DFT results

amorphous SiO2 with 4.1 F atoms/nm², Al atom (bonded to 3 Cl, and to O of the surface) of intact adsorbed AlCl3, coverage 0.69 per nm²; r2SCAN+rVV10 (remark: one small patch, and a learned potential made the glass; the surface is metastable, as it has a lower form); d(Al–Cl): 2.10 Å; interatomic distance of the Al-O bond (adsorbate to substrate): 1.97 Å; vertical distance above the highest heavy atom of the adsorbate-free surface: 1.3 Å